B2GP-PLYP-D3(BJ)//ωB97X-D3(BJ) gives electron-impact cracking of ZrOCl2 gas to ZrCl2⁺ + O + 2e⁻ (remark: not checked against measurements) a thermochemical threshold E_th(0 K) of 14.92 eV.